DFT results

crystal, method, field gradient Vzz at N [10²¹ V/m²], asymmetry η of the gradient at N, quadrupole coupling of ¹⁴N [MHz]
hexagonal antiperovskite Ba3SbN, r2SCAN, -0.69, 0.00, 0.341